Calculations on a freestanding (011)-oriented HfO2 thin film 12 cation layers thick, cut from the ferroelectric orthorhombic Pca2_1 phase (polar axis [001], no adsorbates) with r2SCAN+rVV10 (remark: not checked against measurements; it may have no barrier to the lower form; only metastable; the k-mesh can miss a band edge) yield an ionisation energy (polarization's positive face) of 2.80 eV, an electron affinity (polarization's negative face) of 5.26 eV and a theoretical band gap (counting any surface states) of 1.1 eV.